Relaxed structures from a DFT study of an adlayer of NH2 on Al/Cu-terminated θ-CuAl2(101)

They can include metastable forms and reference structures, such as a clean host or a free molecule. Learned potentials proposed many of the starting structures, and made any amorphous part.

A slab (Al48Cu24H32N16), relaxed in rev-vdW-DF2 with the first 30 atoms held:
120
Lattice="12.0884 0 0 -3.0221 11.6434 0 0 0 22.5" pbc="T T F"
Al 3.979 2.763 6
Al 10.023 2.763 6
Al 0.957 6.644 6
Al 7.001 6.644 6
Al -2.065 10.525 6
Al 3.979 10.525 6
Cu 0 1.254 6.348
Cu 6.044 1.254 6.348
Cu 3.022 5.135 6.348
Cu 9.066 5.135 6.348
Cu 0 9.016 6.348
Cu 6.044 9.016 6.348
Al 0.957 3.626 6.696
Al 7.001 3.626 6.696
Al 3.979 7.507 6.696
Al 10.023 7.507 6.696
Al 0.957 11.388 6.696
Al 7.001 11.388 6.696
Al 2.065 1.235 7.896
Al 8.11 1.235 7.896
Al -0.957 5.116 7.896
Al 5.088 5.116 7.896
Al 2.065 8.997 7.896
Al 8.11 8.997 7.896
Cu 3.022 3.607 8.244
Cu 9.066 3.607 8.244
Cu 0 7.488 8.244
Cu 6.044 7.488 8.244
Cu 3.022 11.369 8.244
Cu 9.066 11.369 8.244
Al 5.1 2.095 8.521
Al 11.109 2.13 8.545
Al 2.068 6.045 8.529
Al 8.111 5.995 8.584
Al -0.981 9.867 8.559
Al 5.035 9.859 8.562
Al 1.016 3.567 9.683
Al 7.025 3.6 9.665
Al 6.95 11.411 9.707
Al 10.087 7.472 9.8
Al 4.037 7.574 9.845
Al 0.951 11.37 9.809
Cu 9.085 2.083 10.246
Cu 0.028 5.915 10.216
Cu 5.945 5.909 10.238
Cu 8.988 9.81 10.181
Cu 3.343 2.312 10.276
Al 9.885 4.534 10.346
Cu 2.969 9.861 10.301
Al 3.619 4.836 10.372
Al 7.098 8.126 10.418
Al 7.045 0.518 10.488
Al 0.531 0.642 10.5
Al 1.038 8.251 10.468
Cu 5.365 9.955 11.121
Al -0.991 9.735 11.493
Cu 5.559 4.018 11.644
Al 7.998 5.78 11.621
Cu 2.65 0.528 11.684
Cu -0.246 4.096 11.736
Al 5.023 1.419 12.033
Cu 9.143 8.037 11.969
Al 10.664 1.749 12.051
Cu 3.244 8.152 12.114
Al 7.885 2.788 12.237
Al 1.935 2.891 12.199
Al 1.7 6.019 12.155
Al 7.621 10.216 12.239
Al -1.317 6.35 12.637
Al 4.8 6.309 12.684
Al 1.599 10.017 12.729
N 7.876 4.526 13.152
N 10.647 0.23 13.272
N 5.114 2.907 13.26
N 11.163 3.103 13.344
N 1.999 4.441 13.337
H 7.112 7.391 13.303
Al 5.281 9.073 13.314
N -0.29 9.933 13.372
N 5.145 0.054 13.464
H 8.07 0.699 13.514
N 2.018 1.448 13.519
N 0.436 6.793 13.467
H 0.504 7.808 13.49
N 8.567 9.179 13.588
N 7.806 1.662 13.744
H 4.313 3.357 13.708
H 7.042 4.598 13.749
N 6.16 7.405 13.707
H 6.112 0.168 13.8
H 11.509 0.231 13.831
H 10.479 3.712 13.813
H 8.703 4.723 13.767
H -0.546 10.84 13.787
H 1.161 1.091 13.949
H 2.896 4.702 13.859
H 9.893 0.192 13.971
H 5.826 2.71 13.977
N 2.47 8.88 13.985
H 9.382 9.658 13.979
H -0.26 2.795 14.062
H 1.274 4.346 14.062
H -0.504 9.209 14.072
H 4.555 0.297 14.27
H 2.667 1.664 14.287
N 10.064 5.755 14.344
N 4.255 5.527 14.387
H 0.482 6.482 14.445
H 2.125 8.033 14.431
H 8.063 8.762 14.373
H 8.346 1.952 14.565
H 3.16 9.308 14.614
H 9.349 6.395 14.703
H 6.206 7.071 14.674
H 4.984 5.027 14.909
N 5.153 9.924 14.947
H 3.9 6.25 15.024
H -1.356 5.627 15.11
H 4.816 10.868 15.13
H 5.557 9.55 15.806

A slab (Al48Cu24H32N16), relaxed in rev-vdW-DF2 with the first 30 atoms held:
120
Lattice="12.0884 0 0 -3.0221 11.6434 0 0 0 22.5" pbc="T T F"
Al 3.979 2.763 6
Al 10.023 2.763 6
Al 0.957 6.644 6
Al 7.001 6.644 6
Al -2.065 10.525 6
Al 3.979 10.525 6
Cu 0 1.254 6.348
Cu 6.044 1.254 6.348
Cu 3.022 5.135 6.348
Cu 9.066 5.135 6.348
Cu 0 9.016 6.348
Cu 6.044 9.016 6.348
Al 0.957 3.626 6.696
Al 7.001 3.626 6.696
Al 3.979 7.507 6.696
Al 10.023 7.507 6.696
Al 0.957 11.388 6.696
Al 7.001 11.388 6.696
Al 2.065 1.235 7.896
Al 8.11 1.235 7.896
Al -0.957 5.116 7.896
Al 5.088 5.116 7.896
Al 2.065 8.997 7.896
Al 8.11 8.997 7.896
Cu 3.022 3.607 8.244
Cu 9.066 3.607 8.244
Cu 0 7.488 8.244
Cu 6.044 7.488 8.244
Cu 3.022 11.369 8.244
Cu 9.066 11.369 8.244
Al 5.048 2.042 8.533
Al 2.015 5.926 8.526
Al 11.079 2.099 8.625
Al 8.21 6.077 8.642
Al -0.983 9.869 8.644
Al 5.158 9.868 8.567
Al 7.011 3.588 9.649
Al 3.929 7.381 9.64
Al 0.995 3.581 9.706
Al 7.054 11.362 9.903
Al -1.876 7.539 10.022
Al 0.996 11.336 10.037
Cu 2.997 2.079 10.081
Cu 6.086 5.912 10.147
Cu 3.07 9.78 10.063
Cu 9.059 2.204 10.284
Cu 0.139 5.942 10.316
Al 7.05 0.403 10.381
Al 4.357 4.193 10.354
Al 1.057 8.293 10.412
Al 6.979 8.342 10.399
Cu 9.05 9.835 10.434
Al 0.961 0.585 10.46
Al 9.919 4.622 10.452
Cu 5.208 1.963 11.198
Al 5.109 9.716 11.744
Cu -0.039 4.127 11.819
Al 7.827 5.526 11.765
Al -0.635 9.861 11.82
Cu 8.875 0.451 11.91
Al 11.066 1.639 11.945
Cu 3.082 8.225 11.859
Cu 2.955 0.666 12.07
Al 5.08 6.947 12.086
Al 2.291 3.178 12.181
Al 7.381 2.451 12.284
Al 1.843 6.247 12.344
Cu 9.57 8.245 12.309
Al -1.093 6.316 12.837
Al 8.01 10.168 12.818
N 8.071 6.989 12.956
N 7.347 4.181 13.119
H 7.222 7.535 13.117
N 11.086 3.098 13.23
N 2.861 4.75 13.171
H 3.868 4.962 13.277
H 0.464 0.226 13.444
N 11.526 0.3 13.379
Al 5.055 1.009 13.363
H 10.238 3.636 13.428
H 6.415 4.378 13.508
N 6.197 9.833 13.503
N 2.152 1.897 13.591
H 3.768 10.982 13.582
N 8.311 1.392 13.652
N 0.176 9.654 13.677
N 0.608 6.426 13.835
Al 2.098 9.246 13.761
H 8.033 4.313 13.881
N 5.241 6.465 13.886
H 8.358 6.601 13.861
H 1.232 1.683 13.974
H 9.063 1.931 14.095
H -0.497 2.964 14.113
H 2.523 4.663 14.141
H 6.076 8.97 14.056
N 9.11 9.286 14.142
H 5.951 10.614 14.126
N 2.856 11.041 14.062
H -0.355 8.917 14.163
H -0.017 10.531 14.181
H 11.173 0.508 14.324
H 7.739 1.011 14.412
H 2.816 1.978 14.375
H 0.575 5.562 14.392
N 10.014 5.569 14.356
H 6.079 6.237 14.419
H 4.529 6.84 14.516
H 0.897 7.15 14.528
H -2.305 9.866 14.647
H 8.731 8.606 14.802
N 4.859 1.985 14.922
H 4.799 3.004 14.931
H 10.608 4.954 14.923
H 9.827 6.352 15
H 3.065 11.112 15.067
N 2.119 8.438 15.448
H 5.172 1.676 15.842
H 2.924 7.917 15.799
H 1.662 8.874 16.253

A slab (Al48Cu24H32N16), relaxed in rev-vdW-DF2 with the first 30 atoms held:
120
Lattice="12.0884 0 0 -3.0221 11.6434 0 0 0 22.5" pbc="T T F"
Al 3.979 2.763 6
Al 10.023 2.763 6
Al 0.957 6.644 6
Al 7.001 6.644 6
Al -2.065 10.525 6
Al 3.979 10.525 6
Cu 0 1.254 6.348
Cu 6.044 1.254 6.348
Cu 3.022 5.135 6.348
Cu 9.066 5.135 6.348
Cu 0 9.016 6.348
Cu 6.044 9.016 6.348
Al 0.957 3.626 6.696
Al 7.001 3.626 6.696
Al 3.979 7.507 6.696
Al 10.023 7.507 6.696
Al 0.957 11.388 6.696
Al 7.001 11.388 6.696
Al 2.065 1.235 7.896
Al 8.11 1.235 7.896
Al -0.957 5.116 7.896
Al 5.088 5.116 7.896
Al 2.065 8.997 7.896
Al 8.11 8.997 7.896
Cu 3.022 3.607 8.244
Cu 9.066 3.607 8.244
Cu 0 7.488 8.244
Cu 6.044 7.488 8.244
Cu 3.022 11.369 8.244
Cu 9.066 11.369 8.244
Al 11.104 2.132 8.549
Al 5.084 2.118 8.555
Al 2.051 5.995 8.591
Al 8.116 5.999 8.607
Al -0.941 9.86 8.575
Al 5.038 9.862 8.598
Al 7.043 11.35 9.641
Al 0.992 3.61 9.658
Al 6.968 3.658 9.788
Al 3.938 7.539 9.789
Al 10.104 7.469 9.824
Al 0.945 11.341 9.91
Cu 9.078 9.818 10.13
Cu 9.107 2.031 10.222
Cu 3.154 2.212 10.222
Cu -0.053 5.869 10.215
Cu 5.92 5.988 10.208
Al 6.71 0.712 10.406
Al 0.685 0.757 10.374
Al 9.74 4.529 10.44
Al 0.883 8.277 10.409
Al 7.014 8.291 10.411
Cu 3.049 9.92 10.393
Al 3.843 4.625 10.457
Al -0.991 9.775 11.593
Cu 8.802 0.102 11.686
Cu -0.322 3.995 11.696
Al 7.959 5.974 11.683
Cu 2.618 0.528 11.796
Cu 2.778 8.08 11.971
Cu 9.15 8.138 11.969
Al 4.991 9.359 11.993
Al 10.823 1.634 12.053
Al 4.866 1.733 12.074
Cu 5.937 4.347 12.053
Al 7.701 2.468 12.153
Al 1.92 2.928 12.229
Al 1.513 5.988 12.168
Al 7.87 10.292 12.204
Al 4.404 6.365 12.628
Al -1.461 6.291 12.662
Al 1.624 10.262 12.716
H 6.5 7.704 13.031
N 5.505 7.88 13.207
N 11.38 0.195 13.289
N 11.015 3.045 13.327
H 0.385 7.843 13.281
H 0.311 0.167 13.412
N 4.922 3.131 13.369
N 1.838 4.475 13.384
N 7.243 5.379 13.363
N 0.265 6.845 13.447
N 5.173 10.733 13.377
N 5.058 0.324 13.506
N -0.233 9.974 13.457
N 2.083 1.547 13.616
H 4.17 3.731 13.71
H 10.294 3.697 13.685
N 8.294 9.071 13.653
H 4.5 11.386 13.78
H 5.982 0.539 13.91
H 7.921 4.809 13.88
N 2.532 9.009 13.852
H -0.546 10.852 13.893
N 7.759 2.183 14.006
H 1.054 4.344 14.038
H 2.672 4.765 13.971
H 6.768 5.987 14.035
H -0.45 2.837 14.115
H 5.879 10.55 14.099
H 10.948 0.175 14.223
H 1.276 1.405 14.232
H 2.85 1.84 14.232
H 5.517 2.912 14.175
H 5.377 8.055 14.211
H 7.737 8.393 14.171
H -0.377 9.232 14.157
H 4.401 0.49 14.278
H 8.644 1.798 14.347
N 9.986 5.564 14.314
H 3.403 9.354 14.262
H 9.016 9.411 14.295
N 4.052 5.734 14.429
H 0.35 6.677 14.456
H 7.536 2.966 14.626
H 2.046 8.444 14.55
H 9.187 6.068 14.7
H 4.859 5.39 14.958
H 3.613 6.459 15.008
H -1.411 5.506 15.069

A slab (Al48Cu24H36N18), relaxed in rev-vdW-DF2 with the first 30 atoms held:
126
Lattice="12.0884 0 0 -3.0221 11.6434 0 0 0 22.5" pbc="T T F"
Al 3.979 2.763 6
Al 10.023 2.763 6
Al 0.957 6.644 6
Al 7.001 6.644 6
Al -2.065 10.525 6
Al 3.979 10.525 6
Cu 0 1.254 6.348
Cu 6.044 1.254 6.348
Cu 3.022 5.135 6.348
Cu 9.066 5.135 6.348
Cu 0 9.016 6.348
Cu 6.044 9.016 6.348
Al 0.957 3.626 6.696
Al 7.001 3.626 6.696
Al 3.979 7.507 6.696
Al 10.023 7.507 6.696
Al 0.957 11.388 6.696
Al 7.001 11.388 6.696
Al 2.065 1.235 7.896
Al 8.11 1.235 7.896
Al -0.957 5.116 7.896
Al 5.088 5.116 7.896
Al 2.065 8.997 7.896
Al 8.11 8.997 7.896
Cu 3.022 3.607 8.244
Cu 9.066 3.607 8.244
Cu 0 7.488 8.244
Cu 6.044 7.488 8.244
Cu 3.022 11.369 8.244
Cu 9.066 11.369 8.244
Al 5.051 1.986 8.588
Al 11.134 2.132 8.551
Al 7.955 5.865 8.557
Al 2.068 5.992 8.585
Al 5.083 9.816 8.59
Al -0.997 9.878 8.583
Al 10.009 7.466 9.534
Al 3.918 7.499 9.806
Al 7.062 3.465 9.89
Al 0.953 3.631 9.913
Al 0.834 11.331 9.854
Al 7.123 11.313 9.925
Cu 0.002 5.903 10.114
Al 7.33 0.383 10.18
Cu 2.978 2.003 10.247
Cu 2.926 9.903 10.222
Cu 9.227 2.141 10.328
Al 4.414 3.981 10.291
Al 10.161 4.459 10.314
Cu 5.86 5.943 10.262
Al 0.733 0.788 10.371
Cu 9.18 9.836 10.447
Al 7.222 8.136 10.514
Al 0.806 8.345 10.474
Al 8.094 5.655 11.445
Cu 9.415 7.611 11.849
Al 4.738 9.979 11.861
Cu 8.84 0.599 12.021
Cu 2.751 8.345 11.971
Al 1.222 6.267 12.122
N 6.247 8.825 12.051
Cu 2.399 0.09 12.188
Al 10.972 2.267 12.234
Cu 1.386 2.369 12.166
Cu 6.193 4.272 12.194
H 6.411 0.874 12.279
Al 4.16 1.959 12.346
Al -0.941 9.328 12.341
H 2.758 4.333 12.407
Al 4.408 6.329 12.467
H 6.028 8.009 12.634
Al 1.653 10.609 12.577
H 6.941 9.326 12.655
Al 8.895 11.02 12.701
N 5.526 0.698 12.791
Al 8.316 3.049 12.818
N 2.802 5.29 12.802
H 10.272 4.613 13.042
N 10.154 3.645 13.364
N 4.896 3.221 13.53
N 5.151 10.951 13.48
N 11.101 0.901 13.626
N 5.924 5.899 13.566
H 6.763 6.489 13.568
N 3.677 7.71 13.63
H 5.755 0.867 13.781
H 2.651 5.178 13.813
N 0.196 6.162 13.8
Al -1.546 7.095 13.945
H 10.181 0.621 13.996
H 4.37 3.94 14.022
H 0.066 5.158 13.992
H 8.474 8.813 13.99
N 8.233 9.809 13.968
H 4.32 8.377 14.065
H 5.877 10.521 14.065
H 4.436 11.365 14.079
N 1.446 2.76 14.187
H 5.643 2.864 14.152
H 2.988 7.474 14.35
N -0.77 8.806 14.262
H 10.243 3.658 14.387
N 1.764 10.006 14.369
H 11.69 1.029 14.481
N 7.627 2.493 14.507
H 2.079 3.498 14.507
H 5.749 5.64 14.544
H 0.23 9.017 14.521
Al 2.22 1.016 14.593
H 0.735 6.517 14.604
H 0.549 2.939 14.654
H 2.678 9.664 14.667
H -1.35 9.447 14.814
H 8.104 1.697 14.943
H 7.948 10.102 14.905
H 1.511 10.793 14.991
H 7.674 3.248 15.203
H 8.676 6.052 15.28
N 9.654 6.325 15.351
N 3.725 1.147 15.65
H 4.482 1.822 15.575
H -2.441 10.95 15.612
N 0.948 0.25 15.719
H 9.872 6.51 16.33
H 3.676 0.805 16.61
H 1.113 0.409 16.715

A slab (Al48Cu24H36N18), relaxed in rev-vdW-DF2 with the first 30 atoms held:
126
Lattice="12.0884 0 0 -3.0221 11.6434 0 0 0 22.5" pbc="T T F"
Al 3.979 2.763 6
Al 10.023 2.763 6
Al 0.957 6.644 6
Al 7.001 6.644 6
Al -2.065 10.525 6
Al 3.979 10.525 6
Cu 0 1.254 6.348
Cu 6.044 1.254 6.348
Cu 3.022 5.135 6.348
Cu 9.066 5.135 6.348
Cu 0 9.016 6.348
Cu 6.044 9.016 6.348
Al 0.957 3.626 6.696
Al 7.001 3.626 6.696
Al 3.979 7.507 6.696
Al 10.023 7.507 6.696
Al 0.957 11.388 6.696
Al 7.001 11.388 6.696
Al 2.065 1.235 7.896
Al 8.11 1.235 7.896
Al -0.957 5.116 7.896
Al 5.088 5.116 7.896
Al 2.065 8.997 7.896
Al 8.11 8.997 7.896
Cu 3.022 3.607 8.244
Cu 9.066 3.607 8.244
Cu 0 7.488 8.244
Cu 6.044 7.488 8.244
Cu 3.022 11.369 8.244
Cu 9.066 11.369 8.244
Al 1.96 5.918 8.533
Al 8.004 5.918 8.533
Al 5.083 2.141 8.585
Al 11.127 2.141 8.585
Al -1.029 9.924 8.576
Al 5.015 9.924 8.576
Al 4.059 7.496 9.465
Al 10.103 7.496 9.465
Al 0.982 11.412 9.658
Al 7.026 11.412 9.658
Al 0.917 3.561 9.874
Al 6.962 3.561 9.874
Cu 3.013 2.072 10.251
Cu 9.057 2.072 10.251
Cu 0.031 5.94 10.344
Cu 6.075 5.94 10.344
Cu 2.907 9.683 10.322
Cu 8.951 9.683 10.322
Al 0.761 0.65 10.417
Al 6.805 0.65 10.418
Al 3.688 4.767 10.451
Al 9.732 4.767 10.45
Al 0.493 8.449 10.482
Al 6.537 8.449 10.482
Cu 2.375 6.952 10.929
Cu 8.419 6.952 10.929
Cu -0.752 10.439 11.189
Cu 5.292 10.439 11.189
Al 4.803 1.619 11.831
Al 10.847 1.619 11.83
Cu -0.472 4.276 11.998
Cu 5.571 4.276 11.998
Al -1.857 8.386 12.151
Al 4.187 8.385 12.151
Al 2.007 2.597 12.348
Al 8.05 2.596 12.347
Al 1.592 10.027 12.377
Al 7.636 10.027 12.377
Al 1.459 5.63 12.593
Al 7.503 5.63 12.592
N 4.463 0.16 13.079
N 10.507 0.159 13.078
N -1.321 9.965 13.183
N 4.723 9.965 13.183
N 5.163 2.807 13.287
N 11.207 2.806 13.286
H 3.533 0.357 13.481
H 9.577 0.357 13.48
H 1.593 0.422 13.597
H 7.637 0.421 13.599
N 2.168 4.112 13.577
N 8.212 4.111 13.575
H -2.108 10.409 13.671
H 3.936 10.409 13.671
H 5.136 0.307 13.844
H 11.179 0.307 13.844
N 1.659 1.426 13.764
N 7.704 1.426 13.765
H -0.107 2.391 13.832
H 5.937 2.392 13.833
N 4.111 7.284 13.816
N 10.155 7.284 13.815
H 4.386 3.002 13.921
H 10.431 3.002 13.92
Al -0.828 5.734 13.917
Al 5.216 5.733 13.918
H 3.13 6.994 13.933
H 9.174 6.995 13.932
H -0.598 9.762 13.888
H 5.446 9.762 13.888
H 3.044 4.306 14.102
H 9.089 4.306 14.099
N 1.592 9.292 14.136
N 7.636 9.292 14.136
H 1.496 3.884 14.324
H 7.54 3.884 14.322
N 0.892 6.537 14.278
N 6.937 6.536 14.278
H 0.898 7.581 14.286
H 6.942 7.58 14.285
H 2.391 8.753 14.462
H 8.435 8.752 14.462
H -1.709 7.901 14.61
H 4.337 7.9 14.61
H 2.041 1.598 14.697
H 8.086 1.598 14.698
H 1.445 10.016 14.847
H 7.489 10.016 14.846
H 1.326 6.212 15.149
H 7.372 6.211 15.148
N 4.528 4.841 15.395
N 10.572 4.841 15.394
H 4.964 3.998 15.771
H 11.008 3.999 15.77
H 4.209 5.398 16.191
H 10.252 5.398 16.19

A slab (Al48Cu24H36N18), relaxed in rev-vdW-DF2 with the first 30 atoms held:
126
Lattice="12.0884 0 0 -3.0221 11.6434 0 0 0 22.5" pbc="T T F"
Al 3.979 2.763 6
Al 10.023 2.763 6
Al 0.957 6.644 6
Al 7.001 6.644 6
Al -2.065 10.525 6
Al 3.979 10.525 6
Cu 0 1.254 6.348
Cu 6.044 1.254 6.348
Cu 3.022 5.135 6.348
Cu 9.066 5.135 6.348
Cu 0 9.016 6.348
Cu 6.044 9.016 6.348
Al 0.957 3.626 6.696
Al 7.001 3.626 6.696
Al 3.979 7.507 6.696
Al 10.023 7.507 6.696
Al 0.957 11.388 6.696
Al 7.001 11.388 6.696
Al 2.065 1.235 7.896
Al 8.11 1.235 7.896
Al -0.957 5.116 7.896
Al 5.088 5.116 7.896
Al 2.065 8.997 7.896
Al 8.11 8.997 7.896
Cu 3.022 3.607 8.244
Cu 9.066 3.607 8.244
Cu 0 7.488 8.244
Cu 6.044 7.488 8.244
Cu 3.022 11.369 8.244
Cu 9.066 11.369 8.244
Al -1.06 9.8 8.533
Al 4.984 9.8 8.533
Al 5.016 2.162 8.575
Al 11.059 2.162 8.575
Al 2.061 6.022 8.585
Al 8.105 6.022 8.585
Al 1.038 11.379 9.466
Al 7.081 11.378 9.465
Al 0.981 3.651 9.658
Al 7.025 3.651 9.659
Al 3.939 7.443 9.875
Al 9.983 7.443 9.874
Cu 2.905 1.921 10.322
Cu 8.949 1.921 10.322
Cu -0.01 5.955 10.251
Cu 6.035 5.956 10.252
Cu 3.055 9.821 10.344
Cu 9.099 9.82 10.345
Al 3.785 4.533 10.418
Al 9.828 4.533 10.418
Al 0.493 0.685 10.482
Al 6.538 0.685 10.482
Al 0.67 8.649 10.45
Al 6.713 8.648 10.45
Cu -0.646 10.833 10.929
Cu 5.399 10.833 10.93
Cu 5.29 2.673 11.187
Cu 11.334 2.673 11.187
Al 1.781 5.499 11.829
Al 7.824 5.498 11.831
Cu 2.555 8.161 12.002
Cu 8.596 8.159 12.001
Al 4.184 0.623 12.153
Al 10.229 0.622 12.153
Al -1.017 6.483 12.347
Al 5.029 6.484 12.348
Al 1.587 2.265 12.377
Al 7.632 2.264 12.378
Al -1.561 9.515 12.595
Al 4.487 9.514 12.598
N 1.431 4.042 13.077
N 7.474 4.04 13.078
N 4.716 2.207 13.18
N 10.76 2.206 13.18
N 2.14 6.687 13.284
N 8.184 6.686 13.285
H 0.496 4.24 13.469
H 6.539 4.237 13.469
H 4.607 4.309 13.598
H 10.652 4.309 13.6
N -0.849 7.996 13.577
N 5.197 7.996 13.58
H 3.928 2.656 13.661
H 9.972 2.655 13.662
N -1.363 5.313 13.765
N 4.68 5.313 13.764
H 2.914 6.273 13.831
H 8.958 6.273 13.833
N 1.093 11.168 13.82
N 7.136 11.169 13.821
H 5.435 2.008 13.89
H 11.48 2.008 13.89
H 2.094 4.19 13.85
H 8.136 4.189 13.852
H 1.363 6.884 13.917
H 7.407 6.883 13.918
Al 2.2 9.619 13.921
Al 8.243 9.618 13.92
H 0.113 10.878 13.943
H 6.156 10.881 13.946
N 1.587 1.53 14.137
N 7.632 1.53 14.138
H 0.029 8.192 14.099
H 6.073 8.191 14.104
H -1.519 7.77 14.326
H 4.526 7.769 14.328
N -2.125 10.421 14.279
N 3.92 10.422 14.281
H -2.117 11.466 14.286
H 3.928 11.467 14.287
H 2.395 1.004 14.464
H 8.441 1.006 14.467
H 4.343 0.142 14.612
H 10.389 0.142 14.613
H -0.98 5.484 14.698
H 5.064 5.482 14.697
H 1.429 2.253 14.845
H 7.473 2.254 14.846
H -1.691 10.096 15.149
H 4.353 10.098 15.153
N 1.512 8.723 15.397
N 7.557 8.724 15.398
H 1.948 7.879 15.768
H 7.993 7.879 15.768
H 1.198 9.28 16.196
H 7.245 9.28 16.197

A slab (Al48Cu24H36N18), relaxed in rev-vdW-DF2 with the first 30 atoms held:
126
Lattice="12.0884 0 0 -3.0221 11.6434 0 0 0 22.5" pbc="T T F"
Al 3.979 2.763 6
Al 10.023 2.763 6
Al 0.957 6.644 6
Al 7.001 6.644 6
Al -2.065 10.525 6
Al 3.979 10.525 6
Cu 0 1.254 6.348
Cu 6.044 1.254 6.348
Cu 3.022 5.135 6.348
Cu 9.066 5.135 6.348
Cu 0 9.016 6.348
Cu 6.044 9.016 6.348
Al 0.957 3.626 6.696
Al 7.001 3.626 6.696
Al 3.979 7.507 6.696
Al 10.023 7.507 6.696
Al 0.957 11.388 6.696
Al 7.001 11.388 6.696
Al 2.065 1.235 7.896
Al 8.11 1.235 7.896
Al -0.957 5.116 7.896
Al 5.088 5.116 7.896
Al 2.065 8.997 7.896
Al 8.11 8.997 7.896
Cu 3.022 3.607 8.244
Cu 9.066 3.607 8.244
Cu 0 7.488 8.244
Cu 6.044 7.488 8.244
Cu 3.022 11.369 8.244
Cu 9.066 11.369 8.244
Al 5.009 2.136 8.548
Al 11.053 2.136 8.547
Al 1.99 6.019 8.549
Al 8.035 6.019 8.55
Al -1.035 9.898 8.548
Al 5.008 9.898 8.548
Al 0.992 3.631 9.599
Al 7.037 3.631 9.6
Al 4.014 7.509 9.607
Al 10.059 7.509 9.608
Al 0.991 11.392 9.604
Al 7.034 11.392 9.604
Cu 2.93 2.072 10.318
Cu 8.973 2.069 10.318
Cu -0.082 5.954 10.323
Cu 5.961 5.954 10.322
Cu 2.933 9.836 10.318
Cu 8.977 9.837 10.318
Al 0.58 0.871 10.39
Al 6.624 0.867 10.39
Al 3.613 4.745 10.387
Al 9.658 4.743 10.388
Al 0.583 8.629 10.389
Al 6.627 8.631 10.389
Cu -0.419 3.855 11.553
Cu 5.624 3.855 11.552
Cu 2.59 7.75 11.559
Cu 8.634 7.753 11.559
Cu -0.432 11.622 11.553
Cu 5.612 11.618 11.554
Al 4.658 1.402 11.989
Al 10.701 1.403 11.99
Al 1.653 5.283 11.989
Al 7.697 5.282 11.987
Al -1.383 9.165 11.989
Al 4.661 9.164 11.989
Al 1.851 2.179 12.65
Al 7.895 2.179 12.649
Al -1.154 6.065 12.646
Al 4.891 6.063 12.646
Al 1.848 9.948 12.647
Al 7.893 9.949 12.647
N 4.937 2.877 13.16
N 10.981 2.877 13.161
N 1.938 6.752 13.168
N 7.98 6.752 13.165
N -1.108 10.637 13.163
N 4.937 10.635 13.165
N 4.869 0.099 13.409
N 10.911 0.1 13.41
N 1.849 3.976 13.409
N 7.893 3.975 13.408
N -1.158 7.86 13.405
N 4.885 7.858 13.405
H 4.119 3.36 13.519
H 10.164 3.361 13.52
H 7.158 7.212 13.547
H -1.929 11.111 13.528
H 4.117 11.109 13.533
H 1.117 7.211 13.551
H 8.599 6.506 13.949
H 4.063 0.212 14.04
H 10.104 0.213 14.039
H 5.682 0.419 13.967
H 11.723 0.42 13.97
H -0.503 2.634 13.957
H 5.542 2.635 13.956
H 1.038 4.092 14.032
H 7.082 4.092 14.031
H 2.658 4.291 13.975
H 8.702 4.29 13.975
H 2.559 6.506 13.951
H -1.957 7.97 14.044
H 4.085 7.968 14.042
H -0.339 8.185 13.952
H 5.702 8.184 13.954
H -0.5 10.394 13.956
H 5.547 10.391 13.957
N 1.517 1.515 14.396
N 7.562 1.515 14.395
N 4.569 5.4 14.395
N 10.611 5.402 14.394
N 1.517 9.28 14.392
N 7.563 9.28 14.392
H 1.821 0.626 14.785
H 7.867 0.626 14.785
H 4.857 4.507 14.786
H 10.902 4.509 14.785
H 1.837 8.396 14.78
H 7.88 8.394 14.778
H 1.61 2.212 15.138
H 7.654 2.212 15.137
H -1.375 6.099 15.134
H 4.672 6.097 15.135
H 1.608 9.978 15.133
H 7.655 9.977 15.134
